ZrCu$_2$Si$_2$ (I4/mmm) was studied in r2SCAN, where its density equals 6.40 g/cm³, its energy above competing phases equals -15 meV/atom, its cohesive energy equals 5.06 eV/atom and its states at Fermi level equals 0.20 per eV per atom.

Within HSE (33% exact exchange) defect energies in mass action, Na-doped SnS (10^17.6 cm⁻³) grown at 250 °C with an anion share of 1 is found to have a log10 of the holes per cm³ of 17.83 and a supersaturation of -0.212 eV.

Pb$_2$TeS (R$\bar{3}$m) was studied in r2SCAN+rVV10, where its energy of formation equals -0.56 eV per atom.

Within r2SCAN, YTaON$_2$ (Cc) is found to have a bulk modulus of 180 GPa.

Within r2SCAN+rVV10, BaCu (R$\bar{3}$m) is found to have a volume of 34.8 Å³ per atom.

Within r2SCAN, PbHfO3 (Pbam) is found to have an energy of formation of -2.76 eV per atom.

LaTaO$_2$F$_4$ (P6$_3$/m) was studied in r2SCAN, where its volume equals 14.5 Å³ per atom.

Li2PbCl6 (R-3) was studied in r2SCAN+rVV10, where its net moment equals 0.00 μB per atom.

ZrSnBr$_6$ (R$\bar{3}$) was studied in r2SCAN+rVV10, where its density equals 4.54 g/cm³, its energy above competing phases equals 27 meV/atom and its cohesive energy equals 3.57 eV/atom.

NbWO$_5$Br (P2$_1$) was studied in r2SCAN, where its energy of formation equals -2.32 eV per atom.

A Sb dopant on a Te site in CuZn$_2$AlTe$_4$ (Pnma) was studied in the study of a defect (r2SCAN+rVV10, against HSE06's band edges, with one trapped carrier's self-interaction removed), where its defect's formation energy in mid-gap, under the growth that favours it equals 0.47 eV and its peak energy of the acceptor's emission equals 1.69 eV.

Within PBEsol, Nd$_6$Cu$_{16}$Al$_7$ (Fm$\bar{3}$m) (compare: mixture) (remark: 4f levels left out) is found to have a volume in PBEsol of 16.42 Å³ per atom and a formation energy in PBEsol of -0.308 eV per atom.

a MgTlBi(100) slab (Pnma) was studied in RPBE, where its adsorption energy of Cl by RPBE equals -1.03 eV.

MgRh$_6$Ge$_4$ (P$\bar{6}$m2) was studied in r2SCAN, where its calculated band gap equals 0.00 eV.

The (010) surface of La3Mg3Ni2Au (Pnma) (no spin) was studied in r2SCAN, where its surface energy equals 0.94 J/m².

Within VASP (PBE, initial state), NC–Si(O)(O)–S–Si–OH dimers at +0.5% strain is found to have a Si 2p shift of the right atom of 0.70 eV.